Simulation summary

formula & case & functional & remark & result \\
\hline
wurtzite gallium nitride & vacancy-hydrogen pair (V_Ga–H_i), net spin moment: 1 μB for charge -1, 0 μB for charge -2 & HSE06 & such barriers missed their lab check, and real ones can be far lower & classical barrier for electron capture at charge state -1 (configuration-coordinate diagram) 0.24 eV; activation barrier for capture of an electron at charge -1, Marcus model 0.31 eV; nonradiative hole capture barrier in the Marcus approximation, charge state -2 before capture 0.53 eV \\
β-silicon nitride & substitutional arsenic on the silicon site (As_Si), spin state with total moment 1 μB for defect charge 0 and 0 μB for defect charge -1, metastable form of the defect at charge -1 & HISS & one charge is never the lowest (negative U); one vibration describes it poorly; such barriers missed their lab check, and real ones can be far lower & classical barrier for electron capture at charge state 0 (configuration-coordinate diagram) 0.90 eV; activation barrier for capture of an electron at charge 0, Marcus model 0.22 eV; nonradiative hole capture barrier in the Marcus approximation, charge state -1 before capture 1.03 eV \\